Calculated properties

Formula & Symmetry & System & Method & Remark & 295 K ordinary Hall coeff. (low field, − for electrons, + for holes) [×10⁻¹⁰ m³/C] \\
\hline
CsCl-type LiAg & Pm-3m & r2SCAN structure & r2SCAN + SOC + Boltzmann transport with a constant mean free path & the same calculation in r2SCAN missed its lab check & -1.19 \\